{"formula": "Na5Cl4Br", "sg": "C2/m", "case": "(010) surface, 4.0 Å film", "xc": "PBEsol+D3(BJ)", "ionization energy [eV]": 6.4}
{"formula": "Sr2Pb", "sg": "Pnma", "case": "(001) surface, 5.0 Å film", "xc": "DFT-LDA", "ionization energy [eV]": 1.0}
{"formula": "ZnTl2F4", "sg": "No. 139", "case": "(100) face, 10.3 Å thick film", "xc": "HSE", "ionization energy [eV]": 6.9}
{"formula": "orthorhombic MnCsO4", "case": "(001) face, 11.9 Å thick film", "xc": "DFT-LDA", "ionization energy [eV]": 7.3}
{"formula": "Zn3CdS2Se2", "sg": "No. 8", "case": "(010) face, 7.9 Å thick film", "xc": "GGA-PBEsol", "ionization energy [eV]": 5.9}
{"formula": "K2CdGeSe4", "sg": "I-42m", "case": "(100) surface, 11.9 Å film", "xc": "r²SCAN", "ionization energy [eV]": 5.9}
{"formula": "MgZn2S3", "sg": "Imm2", "case": "(010) surface, 11.6 Å film", "xc": "OFR2", "ionization energy [eV]": 6.4}
{"formula": "B3 LiCl", "case": "(110) face, 3.8 Å thick film", "xc": "GGA-PBEsol", "ionization energy [eV]": 7.8}
{"formula": "Zn4BeS5", "sg": "No. 119", "case": "(100) face, 7.4 Å thick film", "xc": "HSE", "ionization energy [eV]": 6.7}
{"formula": "BaAl2Ti2O8", "sg": "P-3", "case": "(10-11) surface, 4.1 Å film", "xc": "r²SCAN", "ionization energy [eV]": 6.7}
{"formula": "PbZnTe2", "case": "neutral Pb vacancy in a sheet, 36-atom cell", "xc": "HSE", "ionization energy [eV]": 5.9}
{"formula": "Hg2CdSTe2", "sg": "No. 44", "case": "(100) face, 11.2 Å thick film", "xc": "rev-vdW-DF2", "ionization energy [eV]": 5.1}
{"formula": "CrBO4", "sg": "No. 82", "case": "(100) face, 4.6 Å thick film", "xc": "r²SCAN", "ionization energy [eV]": 7.4}
{"formula": "ZnLiFrPo2", "sg": "No. 119", "case": "(100) face, 6.8 Å thick film", "xc": "r2SCAN+D3(BJ)-ATM", "ionization energy [eV]": 4.0}
{"formula": "MgCa2O3", "sg": "No. 164", "case": "(11-20) face, 8.1 Å thick film", "xc": "GGA-PBEsol", "ionization energy [eV]": 3.9}
{"formula": "Sn4HfSSe9", "case": "two-dimensional structure", "xc": "optB86b-vdW", "remark": "doubtful", "ionization energy [eV]": 6.0}
{"formula": "BiSF", "sg": "P3m1", "case": "sheet, 3 layers", "xc": "DFT-LDA", "remark": "doubtful", "ionization energy [eV]": 7.1}
{"formula": "Cu2SrSe2", "sg": "No. 164", "case": "(11-20) face, 8.2 Å thick film", "xc": "r²SCAN", "ionization energy [eV]": 3.7}
{"formula": "CdSr2O3", "sg": "No. 164", "case": "(10-10) face, 9.2 Å thick film", "xc": "r²SCAN", "ionization energy [eV]": 4.1}
{"formula": "low cristobalite (SiO2)", "case": "(001) face, 8.8 Å thick film", "experiment": "SiO2 (amorphous): ionisation energy = 9.4 eV", "xc": "HSE", "ionization energy [eV]": 9.3}
{"formula": "Pb4CdS3Se2", "sg": "I4mm", "case": "(100) surface, 4.2 Å film", "xc": "r²SCAN", "ionization energy [eV]": 5.3}
{"formula": "SnPb4Se2Te3", "sg": "No. 44", "case": "(010) face, 6.3 Å thick film", "xc": "HSE", "ionization energy [eV]": 4.5}
{"formula": "BeSrAsH", "sg": "No. 156", "case": "(11-20) face, 5.9 Å thick film", "xc": "MS-B86bl", "ionization energy [eV]": 4.0}
{"formula": "Mg3BN3", "sg": "P4/mmm", "case": "(110) surface, 8.7 Å film", "xc": "GGA-PBEsol", "ionization energy [eV]": 3.9}